Calculated properties

With r²SCANh, we obtain for In5As3Se3 in Cm, monoclinic an E_form of -0.55 eV per atom.
With DFT (r2SCAN), we obtain for LaPd3O4 in Pm-3n, cubic a volume per atom of 12.9 A^3/atom.